[Pb(C3H2O4)(H2O)3] (solvent: water), distorted seesaw, singlet, ligand bound by 1 carboxyl O; ligand, in any protonation state: malonate / B3LYP-D4/C-PCM with no outer waters / lead–carboxyl oxygen bond length 2.365 angstrom / shortest Pb–Ow bond distance 2.479 angstrom / largest Pb–Ow bond distance 2.598 angstrom